[WC] ordered CoGe0.25Si0.75 in R3, neutral Ge monovacancy (V(Ge)), vs. pure elements, 32 atoms/cell (remark: doubtful: it includes the strain energy of another functional's geometry): E_form = 1.78 eV
[PET-MAD-S 1.6 (machine-learned potential)] InTi2C MAX phase, neutral Ti on the In site (Ti(In)), vs. pure elements, 32 atoms/cell: E_form = 1.09 eV